Computed values

A kink in the [1-11]-oriented step on the (110) surface of Mo (molybdenum) in Im-3m (unreconstructed vicinal surfaces (13 11 -4) (kink separation 9.0 Å, terrace width 9.2 Å) and (11 7 -2) (kink separation 7.2 Å, terrace width 8.6 Å), mean of the step's two kinds of kink) was studied in LDA on rescaled PBEsol geometries (remark: the same calculation in r2SCAN+rVV10 missed its lab check), where its formation energy per kink equals 311 meV, its estimated mean kink–kink distance for noninteracting thermal kinks at T = 25 °C equals 24000 nm, its estimated mean kink–kink distance for noninteracting thermal kinks at T = 200 °C equals 280 nm and its estimated mean kink–kink distance for noninteracting thermal kinks at T = 400 °C equals 29 nm.
A kink in the close-packed A ledge with a square microfacet on the (111) surface plane of Rh (rhodium) in Fm-3m (derived from the unreconstructed high-index (9 7 13) face with one kink every 6.7 Å and 8.9 Å wide terraces) was studied in LDA on rescaled PBEsol geometries (remark: the same calculation in r2SCAN+rVV10 missed its lab check), where its formation energy per kink equals 246 meV, its estimated mean kink–kink distance for noninteracting thermal kinks at T = 25 °C equals 2000 nm, its estimated mean kink–kink distance for noninteracting thermal kinks at T = 200 °C equals 57 nm and its estimated mean kink–kink distance for noninteracting thermal kinks at T = 400 °C equals 9.6 nm.